{"formula": "CrP2 (chromium diphosphide)", "sg": "C2/m", "xc": "r²SCAN", "E_f [eV/atom]": -0.35}
{"formula": "O9SrV3", "sg": "C2221", "xc": "r²SCAN", "ρ_calc [g/cc]": 2.89, "energy relative to the most stable decomposition products [meV atom⁻¹]": 127, "cohesive energy per atom [eV/atom]": 5.68}
{"formula": "C8Hf4InNb6Sn4", "sg": "P2/m", "case": "He_i center", "xc": "r²SCAN", "binding energy for single-He insertion [eV]": -0.44, "change in cell volume induced by one extra helium atom [Å³]": 8.6, "difference in total cell magnetic moment (with minus without one interstitial He atom) [μB]": 0.00}
{"formula": "Li2MgNi", "sg": "F-43m", "xc": "r²SCAN", "E_f [eV/atom]": 0.06}
{"formula": "TlAlO2(OH)2", "sg": "Pc", "xc": "r2SCAN+rVV10", "cell volume per atom [Å^3/atom]": 9.9}
{"formula": "As7Cr8O48PaSn7Ti", "sg": "P1", "xc": "r2SCAN+U", "ρ_calc [g/cc]": 6.17, "energy relative to the most stable decomposition products [meV atom⁻¹]": 44}
{"formula": "ringwoodite (magnesium orthosilicate)", "xc": "a fit to the RPA's screening (on r2SCAN's bands)", "inverse screening radius [Å⁻¹]": 1.50}
{"formula": "CaGeRu", "sg": "P4/nmm", "xc": "r²SCAN", "average energy of a set of vacancies [eV]": 2.16}
{"formula": "Mo2Nb3OsTe8", "sg": "P1", "case": "(0 0 1) facet, slab: large", "xc": "RPBE", "remark": "relaxed again to a volume 9% larger than its try's", "H adsorption energy (RPBE) [eV]": -0.24, "S adsorption energy (RPBE) [eV]": -0.87, "RPBE adsorption energy difference E_ads(H) − E_ads(S) [eV]": 0.63}
{"formula": "Ca3WO6 (tricalcium tungstate)", "sg": "R3", "case": "neutral v_O center", "xc": "r²SCAN", "total magnetic moment change ΔM upon vacancy formation [μB]": 0.00}
{"formula": "ORuZr6", "sg": "P-1", "xc": "r²SCAN", "net magnetization [Bohr magnetons per atom]": 0.00}
{"formula": "Na2Co5O10", "sg": "P1", "case": "(010) surface", "xc": "r2SCAN+U+rVV10", "specific surface energy [J m-2]": 0.64}